Calculated properties

hexagonal GaN, Cd(Ga)–Cd(Ga) pair, charge -1, spin 1/2, about Cs symmetry, nucleus: Cd with 4 N at 2.15 to 2.19 Å, part of the defect, 2.19 Å from the atom with the most spin, the lower in isotropic coupling's size of 2 such by r2SCAN on HSE06 geometries (remark: the isotropic part lacks core polarization) → ¹¹¹Cd isotropic hyperfine coupling constant 223 MHz, anisotropic ¹¹¹Cd hyperfine coupling constant b (A∥ = a + 2b) -21.2 MHz